DFT results

PBEsol on r2SCAN geometries gives Mn hopping between interstitial positions in Ta [Im$\bar{3}$m, no. 229] (remark: not checked against measurements; a lower path may be missing) a solution energy at the highest saddle (against bulk Mn) of 3.36 eV.

optB86b-vdW on r2SCAN geometries predicts that Cu hopping between interstitial positions in WSi$_{2}$ [I4/mmm, no. 139] (remark: not checked against measurements; may not be converged with the cell's size) has a solution energy at the highest saddle (against bulk Cu) of 6.36 eV.

r²SCAN predicts that Mo hopping between interstitial positions in TiB$_{2}$ [P6/mmm, no. 191] (remark: not checked against measurements; may not be converged with the cell's size) has a solution energy at the highest saddle (against bulk Mo) of 13.81 eV.

PBEsol on r2SCAN geometries gives Ta migration by the interstitial mechanism in MoSi2 [I4/mmm] (remark: not checked against measurements; may not be converged with the cell's size) a solution energy at the highest saddle (against bulk Ta) of 8.95 eV.

RPBE on r2SCAN geometries gives Co hopping between interstitial positions in Ti [P6$_{3}$/mmc, no. 194] (remark: not checked against measurements; a lower path may be missing) a solution energy at the highest saddle (against bulk Co) of 1.12 eV.